Simulation summary

At the DFT (r2SCAN) level, the W vacancy at the Si-terminated WSi2(112) surface (C11b structure) (as-cleaved surface cell kept, top atoms shifted to the lowest minimum found) (remark: not checked against measurements; its lowest form is Si vacancy plus W vacancy plus Si adatom; a lower path may exist; may depend on the cell's size; this form of the face wouldn't be stable in equilibrium) shows an attempt frequency ν0 (Vineyard) along [11-1] of 93 THz and an abs(ν‡), imaginary mode at the transition state, along [11-1] of 2.2 THz.